First-principles data

| crystal | space group | system | functional | remark | result |
|---|---|---|---|---|---|
| Si(111)(2×2) + 2.6 I/nm², adsorbed on the bare adatom–rest-atom surface | - | removal of one surface atom as SiI2(g), simulation cell with a 1.53 nm² cross-section parallel to the surface | r²SCAN+rVV10 | not checked against measurements; a rebuilt layer, which a real surface needn't reach; an upper bound | energy of removal at the most favourable site found, using surface ligands where any are needed 4.63 eV |
| product adduct in the gas-phase ligand-exchange reaction of Hf(CH3)I3 with Al(CH3)3 to give Hf(CH3)2I2 and Al(CH3)2I | - | spin-zero state | ωB97X-D3(BJ) | - | Al–I distance (bond formed in the reaction) 2.61 angstrom; Al–I Mayer BO (bond made in the reaction) 0.64 |
| reaction Hf(cyclo[CCHCHCHCH])CpCl* → Hf(cyclo[CCHCHCHCH])(Cp)* + Cl* on Hf/N-terminated HfN(100) | - | - | rev-vdW-DF2 | - | Hf–Cl distance in the transition state, breaking bond 3.64 angstrom; modulus of the imaginary harmonic frequency of the transition structure on a rigid slab 59 1/cm; net QTAIM charge on the adsorbate in the transition state -1.04 e; zero-point energy correction to the forward activation energy 0.05 eV |
| amorphous InZnO_x (In/Zn = 1/5) | - | Zn atom (with a share of the trapped electrons; neighbours O at 1.98 and 1.99 Å; nearest metal Zn at 2.36 Å; 1.65 Å from the defect) at an O vacancy (charge 0; the missing O was bonded to 1 In and 3 Zn; nearest metals Zn at 1.6 Å, Zn at 2.1 Å, Zn at 2.3 Å, In at 2.6 Å and Zn at 3.3 Å) | LAK on r²SCAN geometries | such values missed their lab check; a learned potential made the glass | C_Q(⁶⁷Zn) 40.2 MHz; electric-field-gradient (EFG) asymmetry η 0.69 |
| HfO2:Sr (Pca2₁, 6.25% cation-site substitution, 3.12% of O sites vacant for charge balance) | - | (111) thin film, in-plane biaxial strain 0%, one Hf30Sr2O62 quasirandom supercell, homogeneous ferroelectric switching along the Pbcm path in which O²⁻ penetrates the cation planes | LDA | not checked against measurements | ΔEsw (switching barrier) 145.0 meV per formula unit; E_reversed − E_initial (dopants fixed in place) -0.1 meV per formula unit; spontaneous polarisation along c, taken as half the switched charge 63.0 μC cm⁻² |
| LaF3(0001) | - | ligand transfer F* + GaCl3 → Cl* + GaFCl2, which hands Cl to a top La atom (originally bonded to 9 F), 1.33 nm² cell | HSE06-D3(BJ)//r²SCAN+rVV10 | r2SCAN+rVV10 missed its lab check on barriers; a higher saddle may lie on the way; a lower path may exist | intrinsic activation energy (relative to the adsorbed reactant) 1.12 eV; transition-state energy relative to the separated reactants -0.70 eV; backward barrier from the adsorbed product state 0.25 eV |
| formation of CH3O* and H* from CH3OH* on the Ir(111) slab with Cp preadsorbed at a surface density of 1.9 nm⁻² | - | 1.61 nm² of surface per periodic cell | r²SCAN+rVV10//rev-vdW-DF2 | not checked against measurements; the layer has a lower arrangement that the search missed | reaction energy for separately adsorbed reactants and products -0.21 eV |
| bilayer of α-In2Se3-type In2Te3 (fourfold side down) on α-In2Se3-type In2Te3 (fourfold side up) midway between AcBbA BaAcB and AcBbA CbBaC stacking | - | stacking sequence read from the bottom up, capital letters denote anions | HSE06-D3(BJ) on r²SCAN+rVV10 geometries | not checked against measurements; sensitive to the layer spacing, which this method didn't relax | energy relative to AcBbA BaAcB stacking 30.85 meV per unit cell |
| RuTi intermetallic | Pm-3m, No. 221 | O at a vacancy trap on the Ti sublattice, O with 1 Ru and 4 Ti neighbors, one Ru having left its site to become an antisite on the Ti sublattice, including vacancy formation, O and Ti chemical potentials from gaseous O2 and pure Ti | PBEsol on rescaled r²SCAN geometries | not checked against measurements | solution energy E_sol excluding zero-point energy 0.80 eV; solution energy E_sol with r²SCAN ZPE 0.84 eV |
| Al3Ti intermetallic | I4/mmm, No. 139 | antisite mixing between the sublattices, D022 structure, Bragg-Williams order parameter 0.50 (1 = perfect order, 0 = random), initialized ferromagnetically | r²SCAN on PBEsol geometries | a cell changed shape, which a film might not allow; this functional tends to overestimate metals' moments; relaxed without spin | density of states at the Fermi level 0.51 states/(eV atom); per-atom energy increase over the pristine crystal 0.176 eV atom⁻¹ |
| zinc-blende GaAs | F-43m, No. 216 | v(Ga)-Be(Ga) complex, spin-polarized, total moment 2 μB at charge state -2 and 1 μB at charge state -3 | HISS | the pair isn't bound at some charges; from an extrapolated curve; such barriers missed their lab check, and real ones can be far lower | classical barrier for electron capture at charge state -2 (configuration-coordinate diagram) 0.15 eV |
| 3C-SiC | F-43m, No. 216 | Au(Si) defect, 3C polytype, charge +2, spin 1/2, about C3v symmetry, nucleus: Si with 4 C at 1.87 to 1.88 Å, 5.03 Å from the atom with the most spin, mean of 3 alike | DD-PBE0 on HSE06 geometries | - | site spin magnetisation (Voronoi-cell integration) 0.013 electrons |
| zinc-blende CdTe | F-43m, No. 216 | v(Te)-In(Cd) complex, charge +1, atom: Te with 3 Cd at 2.81 to 2.84 Å and 1 In at 3.11 Å, 3.1 Å from the defect | r²SCAN ΔSCF | such values missed their lab check, which had only other elements | ΔEB(Te 3d) relative to the perfect crystal 0.03 eV; initial-state component of the tellurium 3d XPS chemical shift, referenced to the defect-free host 0.07 eV; final-state term of the Te 3d CLS (referenced to the defect-free bulk) -0.04 eV |
| hydroxylated (101) face of α-cristobalite SiO2 with 4.9 OH nm⁻² present as single silanols | - | band of the Si-O stretch of O bonded to Hf and Si (mixed with the Hf-O stretch of O bonded to Hf and Si; one mode per cell) at the reacting site after the step O-HfCl(OH)2* + H2O → O-Hf(OH)3* + HCl (earlier: HfCl4 binds at O-H and loses Cl as HCl, then H2O replaces the grafted group's Cl with OH, releasing HCl (twice)), cell covering 1.6 square nanometres | GGA-PBEsol | not checked against measurements; the product may have lower forms | infrared intensity per cell for polarization perpendicular to the surface 320 km/mol |
| hydroxylated α-Al2O3(1-102), with 4.1 terminal OH and 4.1 bridging OH per nm² | - | surface Al atom (bonded to 5 O, and to C of the adsorbate; 1.4 Å below the adsorbate-free surface's top heavy atom) beside reacted AlMe3 (split into C2H6Al (on Al and O) and CH3 (on Al)), coverage 0.82 per nm² | r²SCAN ΔSCF on r²SCAN+rVV10 geometries | its lab check passed, but had no case like this; other products may be lower | Al 2p3/2 binding energy shift relative to the substrate peak -0.27 eV; Al 2p3/2 initial-state shift vs. the substrate line -0.29 eV; ΔBE_final(Al 2p3/2) vs. substrate peak 0.02 eV |
| F-43m AlAs host with sulfur incorporated at 1.56% of the arsenic lattice positions (3.4×10²⁰ cm⁻³) | - | neutral dopants in a periodic supercell, undoped r2SCAN lattice parameters, without SOC | TASK on r²SCAN geometries | not checked against measurements | number of delocalised electrons contributed per dopant 1 |
| Mo2C (molybdenum carbide) | Pbcn, No. 60 | F(i) migration, at the highest-energy transition state for diffusion along [001], F coordinated by 5 Mo and 2 C | r²SCAN | - | energy ħω of the lower of the two F modes transverse to the diffusion path (frozen lattice) 31 meV; higher vibrational energy ħω of F perpendicular to the migration path (host atoms fixed) 63 meV |
| Zr impurity at the Sigma 11 (113) symmetric tilt boundary about [1-10] in fcc Al | - | solute coverage of one atom per 0.93 nm² | r²SCAN | this method missed its lab check; may depend on the cell's size | lowest segregation energy, referenced to a substitutional site in bulk Al (negative values favour segregation) -0.33 eV |
| baddeleyite (ZrO2) | - | Ta(Zr)-N(O) complex, charge state -1, 4-fold coordinated O site, C1 symmetry | PBEsol at r²SCAN's lattice | - | N–Ta bond length at the defect 2.061 angstrom |
| boron diffusion along the [-111]-tilt Σ13 (431) symmetric grain boundary in bcc Mo | - | - | RPBE | the same calculation in r2SCAN missed its lab check | Em(B_i) along [-111] 0.80 eV; Em(B_i) along [2-57] 2.47 eV |
| rearranged form of amorphous Si3N4 with NH2 and NH | - | recoil ejection of N from the surface, kick along the outward normal to the N atom, which has 3 N-Si bonds to the surface and lies 2.80 Å below the highest atom, 1.16 nm² cell at 0 K, one trajectory after a recoil of 11.79 eV | r²SCAN molecular dynamics | a learned potential made the glass | E_kin,⊥ of the N atom at 74.35 fs 0.62 eV |
| non-crystalline In–Ga–Zn oxide with [In]:[Ga]:[Zn] = 1:3:2 | - | H atom (neighbours Ga at 1.67 Å (which has 3 O), Ga at 1.85 Å (3 O); nearest O at 2.69 and 2.70 Å) at an O vacancy holding one H (charge +1; as H on metal; the missing O was bonded to 2 Ga and 1 Zn; nearest metals Ga at 1.8 Å, Ga at 1.9 Å, Zn at 2.2 Å, Ga at 2.9 Å and Zn at 3.4 Å) | r²SCAN | such values missed their lab check, which had only other elements; a learned potential made the glass | ²H C_Q 0.074 MHz; electric-field-gradient (EFG) asymmetry η 0.15 |
| InAs(001)-β2(2×4), clean | - | reaction Si2H6(g) → SiH3* + SiH3* (dissociative adsorption; SiH3 goes to the In atom and SiH3 to the As atom) at a threefold atom at the trench's edge and the dimer atom that it bears (bare In and bare As), cell cross-section 2.96 nm² parallel to the surface | r²SCAN+rVV10 | this method missed its lab check on barriers; the path's product lies well above the lowest | energy barrier of the reverse step 0.85 eV |
| reaction RhO(MeCp)* → Rh(MeCp)* + O* on Rh(211) | - | - | harmonic transition-state theory on r²SCAN+rVV10//rev-vdW-DF2 | the same calculation in rev-vdW-DF2 missed its lab check on barriers; an adsorbate's ring lies on the surface, and has nearly left its metal; the slab's lower magnetic state isn't used | lg(k_rev/s⁻¹) at 300 °C, site-normalised, unit coverages 8.0 |